DFT results

ScHfRe3Al [P-3m1] by r2SCAN => average energy of a set of vacancies 3.47 eV
Ru3Si [P4/mmm] by r2SCAN => average energy of a set of vacancies 1.74 eV